DFT results

Crystal  Space group  System  Method  Remark  Result
brownmillerite-type In₂O₅Sr₂  -  (100) biaxial strain, ε∥ = +1.6%, ε⊥ = 0  hybrid DFT (HSE06)  -  calculated minimum direct band gap 2.253 eV
AlInN₄Sc₂  #99  -  hybrid DFT (HSE06)  -  cell parameter a 3.162 Å; lattice constant c 8.813 Å; calculated density 5.421 g cm⁻³; mean NN distance 2.124 Å
Cl₈KNaTl₂  #82  [100] axis strained uniaxially by -3%  PBEsol+D3(BJ)  doubtful  harmonic mean of the directional hole effective masses 1.905 m₀
CuIn₂Pd  #187  -  PET-OMat-S (machine-learned potential)  -  E_form -0.11 eV/atom
CaSe₄Sr  #125  -  evGW0@PBEsol  -  calculated energy gap 1.81 eV
AgSe₃SrY  #63  +1% biaxial strain parallel to (100)  DFT (PBEsol)  -  harmonic mean of the directional hole effective masses 0.362 m₀; E(ε) − E(0) 1.345 meV/atom; avg. in-plane stress (+ = tension) 0.908 GPa
Cu₂S₄SnZn  #40  [100] axis strained uniaxially by +0.8%  DFT (r2SCAN)  -  maximum first-shell S–neighbour separation r_max 2.527 Å; average Poisson strain -0.279 %
AgBaNaSe₂  #67  -  SevenNet-l3i5+D3(BJ) (machine-learned potential)  -  bulk modulus B0 38 GPa
CoNi₂Sn₄  #166  -  DFT (r2SCAN)  -  DOS near EF (about ±0.2 eV) 0.476 states/eV per atom
Ga2Al3PAs4  Imm2  -  DFT (r2SCAN)  -  harmonic mean of the directional hole effective masses 0.232 m₀
Mg₃S₄Te₂Zn₃  #156  -  BEEF-vdW  -  E_form -0.90 eV/atom
Sr3CaO  Pm-3m  -  r2SCAN+rVV10  -  DOS near EF (about ±0.2 eV) 0.503 states/eV per atom